Computed values

[PBEsol] Ga6CuPd5(010) surface (space group Cmmm, #65), thickness t = 13.0 Å: specific surface energy = 0.97 J m⁻²
[r2SCAN] heterogenite-3R (HCoO2), (10-10) slab, thickness t = 6.6 Å: specific surface energy = 2.67 J m⁻²
[PBEsol] Ca2CuO3 (space group Immm), (100) surface, 6.5 Å film: specific surface energy = 1.39 J m⁻²
[PBEsol] Pu2O3 (space group P-3m1), (0001) surface, 11.7 Å film: specific surface energy = 0.84 J m⁻²
[PBEsol] Y2Fe2CSn2 (space group C2/m), (010) surface, 6.1 Å film: specific surface energy = 1.83 J m⁻²
[PET-MAD-S 1.6 (machine-learned potential)] GaCs3F6(11-20) surface (space group R-3, #148), thickness t = 6.7 Å: specific surface energy = 0.26 J m⁻²
[r2SCAN+rVV10] RhFe2Zr3(110) surface (space group P4/mmm, #123), thickness t = 9.0 Å (remark: doubtful: it includes the strain energy of another functional's geometry): specific surface energy = 2.10 J m⁻²
[LDA] AlGa4N2As3(11-20) surface (space group R3m, #160), thickness t = 7.3 Å (remark: doubtful: it includes the strain energy of another functional's geometry): specific surface energy = 0.32 J m⁻²
[vdW-DF-C09] Ni2ScGe2(100) surface (space group I4/mmm, #139), thickness t = 3.9 Å (remark: doubtful: it includes the strain energy of another functional's geometry): specific surface energy = 1.76 J m⁻²
[PBEsol] ScNb2Si2 (space group P4/mbm), (100) surface, 6.9 Å film: specific surface energy = 2.74 J m⁻²
[LDA] FePdSb4 (space group P21/c), (001) surface, 12.8 Å film (remark: doubtful: it includes the strain energy of another functional's geometry): specific surface energy = 0.61 J m⁻²
[HSE06] ZnCd2SeTe2(100) surface (space group I-4m2, #119), thickness t = 8.8 Å: specific surface energy = 0.26 J m⁻²